Task: estimate the PBE+D3(BJ) result for hexagonal SnSSe (P6_3mc, No. 186) (+1.5% biaxial strain in the (0001) plane, other dimensions held).
Answer: energy difference ΔE with respect to the unstrained lattice 4.554 meV atom⁻¹ and direction-averaged in-plane stress σ_ip (positive for tension) 1.987 GPa

Q: What does PET-OMat-S (machine-learned potential) give for a sheet of CoNiBr4 (+1.5% biaxial strain in its plane)?
A: The energy difference ΔE with respect to the unstrained lattice is 3.060 meV atom⁻¹ and the mean in-plane 2D stress (positive = tensile) is 0.793 N/m.